Simulation summary

Q: What does HSE06 give for interstitial hydrogen close to the interface of amorphous Al2O3 with the (001) face of In2O3 in the bixbyite structure (0.4 Å into the amorphous Al2O3 from interface 2, bonded to 1 O at charge +1, bonded to 1 In at charge -1) (remark: one site in one model; shallow levels aren't counted)?
A: The stable net charge for E_F anywhere between E_v and E_c of bixbyite In2O3 is 1 e.